Cr2 Ta5 [C2/m] by r2SCAN -> mean distance from the Cr site to its 8 nearest neighbours 2.690 Å
CrCo2Se4 [C2/m] by r2SCAN -> mean distance from the Cr site to its 8 nearest neighbours 2.626 Å